Within r2SCAN+U, SrLaMo2O8 [I-4, No. 82] (T = 600 K) is found to have a median free path ℓ of the phonons that carry heat of 10 nm, a median vg of heat-carrying phonons of 2.6 km s⁻¹ and a τ_median of heat-conducting phonons of 3.0 ps.

The 2p core orbital of calcium in Ca2Pm3Tl4 [P-3m1, No. 164] (reference: calcium, in space group 225) was studied in DFT (r2SCAN), where its binding energy below the Fermi energy equals 345.74 eV, its core-level ΔEb equals -0.46 eV, its core-level shift in the initial-state approximation equals -0.59 eV and its core-level shift due to final-state effects equals 0.13 eV.